[r2SCAN] Gd3MgAlS7 [P63], at 600 K: lattice thermal conductivity within one 100 nm grain (a) = 0.73 W/(m K), lattice thermal conductivity within one 100 nm grain (b) = 0.73 W/(m K), lattice thermal conductivity within one 100 nm grain (c) = 1.2 W/(m K)
[r2SCAN] CuAl3Se5 [P1], at 300 K: lattice thermal conductivity within one 100 nm grain (a) = 2.3 W/(m K), lattice thermal conductivity within one 100 nm grain (b) = 2.6 W/(m K), lattice thermal conductivity within one 100 nm grain (c) = 2.2 W/(m K)
[r2SCAN] Cu2ScO4 [C2/c], at T = 600 K: lattice thermal conductivity within one 100 nm grain (a) = 5.3 W/(m K), lattice thermal conductivity within one 100 nm grain (b) = 4.7 W/(m K), lattice thermal conductivity within one 100 nm grain (c) = 5.4 W/(m K)
[r2SCAN] BeIn2S4 [I-42m], at T = 300 K: lattice thermal conductivity within one 100 nm grain (a) = 4.3 W/(m K), lattice thermal conductivity within one 100 nm grain (b) = 4.3 W/(m K), lattice thermal conductivity within one 100 nm grain (c) = 4.1 W/(m K)
[r2SCAN] DyMoB4 [Pbam], at T = 600 K: lattice thermal conductivity within one 100 nm grain (a) = 6.8 W/(m K), lattice thermal conductivity within one 100 nm grain (b) = 6.1 W/(m K), lattice thermal conductivity within one 100 nm grain (c) = 7.0 W/(m K)
[r2SCAN] Li3SrMnN3 [R-3], at 600 K: lattice thermal conductivity within one 100 nm grain (a) = 2.1 W/(m K), lattice thermal conductivity within one 100 nm grain (b) = 2.1 W/(m K), lattice thermal conductivity within one 100 nm grain (c) = 1.6 W/(m K)
[r²SCAN+U] VB2O4 [C2/c], at 600 K: lattice thermal conductivity within one 100 nm grain (a) = 11 W/(m K), lattice thermal conductivity within one 100 nm grain (b) = 13 W/(m K), lattice thermal conductivity within one 100 nm grain (c) = 16 W/(m K)
[r2SCAN] Cs4Mg3H10 [Cmce], at 300 K: lattice thermal conductivity within one 100 nm grain (a) = 1.9 W/(m K), lattice thermal conductivity within one 100 nm grain (b) = 1.1 W/(m K), lattice thermal conductivity within one 100 nm grain (c) = 1.1 W/(m K)
[r²SCAN+rVV10] PtSe4 [P2_1/c], at T = 600 K (remark: metallic, and in good metals electrons carry most of the heat; the lattice part leaves out scattering by electrons, so may be too high): lattice thermal conductivity within one 100 nm grain (a) = 0.44 W/(m K), lattice thermal conductivity within one 100 nm grain (b) = 3.0 W/(m K), lattice thermal conductivity within one 100 nm grain (c) = 2.3 W/(m K)
[r²SCAN+rVV10] Zn4MnTe5 [I-4], at T = 300 K: lattice thermal conductivity within one 100 nm grain (a) = 4.4 W/(m K), lattice thermal conductivity within one 100 nm grain (b) = 4.4 W/(m K), lattice thermal conductivity within one 100 nm grain (c) = 4.2 W/(m K)
[r²SCAN+U] BiNiIrO6 [P42nm], at 300 K: lattice thermal conductivity within one 100 nm grain (a) = 6.7 W/(m K), lattice thermal conductivity within one 100 nm grain (b) = 6.7 W/(m K), lattice thermal conductivity within one 100 nm grain (c) = 6.0 W/(m K)
[r²SCAN+rVV10] IrTe6I3 [R-3c], at 300 K: lattice thermal conductivity within one 100 nm grain (a) = 0.39 W/(m K), lattice thermal conductivity within one 100 nm grain (b) = 0.39 W/(m K), lattice thermal conductivity within one 100 nm grain (c) = 1.7 W/(m K)
[r²SCAN+rVV10] Cs3GaSe3 [P21/c], at 300 K: lattice thermal conductivity within one 100 nm grain (a) = 0.27 W/(m K), lattice thermal conductivity within one 100 nm grain (b) = 0.23 W/(m K), lattice thermal conductivity within one 100 nm grain (c) = 0.26 W/(m K)
[r2SCAN] Er3NiGaS7 [P63], at 300 K: lattice thermal conductivity within one 100 nm grain (a) = 0.98 W/(m K), lattice thermal conductivity within one 100 nm grain (b) = 0.98 W/(m K), lattice thermal conductivity within one 100 nm grain (c) = 1.6 W/(m K)
[r2SCAN] Ag2Al2SeS3 [C2], at T = 300 K: lattice thermal conductivity within one 100 nm grain (a) = 0.78 W/(m K), lattice thermal conductivity within one 100 nm grain (b) = 0.69 W/(m K), lattice thermal conductivity within one 100 nm grain (c) = 0.76 W/(m K)
[r2SCAN] Zn2PdO4 [Imma], at 600 K: lattice thermal conductivity within one 100 nm grain (a) = 4.0 W/(m K), lattice thermal conductivity within one 100 nm grain (b) = 6.2 W/(m K), lattice thermal conductivity within one 100 nm grain (c) = 3.7 W/(m K)